| formula | space group | functional | result |
|---|---|---|---|
| V2AuC | R-3m | r²SCAN | mean Bader basin volume (V) 9.1 Å³; mean Bader basin volume (Au) 20.8 Å³; mean Bader basin volume (C) 10.6 Å³ |
| TlRbGeSe₂S | C2/m, monoclinic | r2SCAN+rVV10 | mean Bader basin volume (Rb) 28.6 Å³; mean Bader basin volume (Tl) 31.9 Å³; mean Bader basin volume (Ge) 14.4 Å³; mean Bader basin volume (Se) 37.7 Å³; mean Bader basin volume (S) 31.2 Å³ |